{"compound": "rhombohedral Al3B2P3N2", "space_group": "R3m", "method": "rMS-RPBEl", "density of states within about 0.2 eV of the Fermi energy [states/eV per atom]": 0.097}